| crystal | case | method | remark | thermodynamic energy threshold E_thr at 0 K [eV] |
|---|---|---|---|---|
| gas-phase electron-impact dissociative ionization CFCl3 + e⁻ → Cl⁺ + CFCl2 + 2e⁻ | - | CCSD(T)//ωB97X-D3(BJ) | - | 16.09 |
| gas-phase dissociative electron attachment e⁻ + AlMe2Ph → AlMe2 + Ph⁻ | - | CCSD(T)//ωB97X-D3(BJ) | not checked against measurements | 2.97 |
| gas-phase electron-impact dissociative ionization SnH2Br + e⁻ → Br⁺ + SnH2 + 2e⁻ | - | CCSD(T)//ωB97X-D3(BJ) | not checked against measurements | 13.92 |
| gas-phase dissociative electron attachment e⁻ + SiMe2Et → SiMeEt⁻ + CH3 | - | r2SCAN-D4//ωB97X-D3(BJ) | not checked against measurements | 2.07 |
| the gas-phase dissociative ionization e⁻ + CH2ClI → CH2I + Cl⁺ + 2 e⁻ | - | CCSD(T)//ωB97X-D3(BJ) | - | 16.21 |
| gas-phase dissociative ionization e⁻ + WMe3 → WMe2 + CH3⁺ + 2 e⁻ | - | PBE0-D3(BJ)//ωB97X-D3(BJ) | not checked against measurements | 12.95 |
| gas-phase dissociative ionization e⁻ + Ir(acac)(chd) → Ir(acac)⁺ + chd + 2 e⁻ | acac: acetylacetonato, chd: 1,3-cyclohexadiene | r2SCAN-D4//ωB97X-D3(BJ) | not checked against measurements | 11.23 |
| gas-phase dissociative ionization e⁻ + Mo(PMe3) → Mo⁺ + PMe3 + 2 e⁻ | - | r2SCAN-D4//ωB97X-D3(BJ) | not checked against measurements; a ground state's spin is unsure | 7.93 |
| gas-phase dissociative ionization e⁻ + GeCl3(NHtBu) → GeCl3⁺ + NHtBu + 2 e⁻ | - | PBE0-D3(BJ)//ωB97X-D3(BJ) | not checked against measurements | 11.76 |
| gas-phase dissociative electron attachment e⁻ + V(NMe2) → V + NMe2⁻ | - | r2SCAN-D4//ωB97X-D3(BJ) | not checked against measurements; a ground state's spin is unsure | 3.09 |
| gas-phase dissociative ionization e⁻ + RhCp(CO)2 → Rh(CO)2 + Cp⁺ + 2 e⁻ | - | B2GP-PLYP-D3(BJ)//ωB97X-D3(BJ) | not checked against measurements | 12.28 |
| the gas-phase ion-pair formation e⁻ + InMe2(GeH3) → InMe(GeH3)⁺ + CH3⁻ + e⁻ | - | CCSD(T)//ωB97X-D3(BJ) | not checked against measurements | 8.56 |
| the gas-phase dissociative ionization e⁻ + MoCl4Br → MoCl3Br⁺ + Cl + 2 e⁻ | - | B2GP-PLYP-D3(BJ)//ωB97X-D3(BJ) | not checked against measurements | 10.50 |
| the gas-phase dissociative electron attachment e⁻ + nPrCHO → CH2CH2CHO⁻ + CH3 | parent molecule: butanal | B2GP-PLYP-D3(BJ)//ωB97X-D3(BJ) | not checked against measurements | 3.05 |
| the gas-phase dissociative electron attachment e⁻ + AlF3(OMe2) → AlF2(OMe2) + F⁻ | - | CCSD(T)//ωB97X-D3(BJ) | not checked against measurements | 3.85 |
| gas-phase dissociative ionization e⁻ + AlCl(OSiMe3) → Al(OSiMe3)⁺ + Cl + 2 e⁻ | - | r2SCAN-D4//ωB97X-D3(BJ) | not checked against measurements | 11.59 |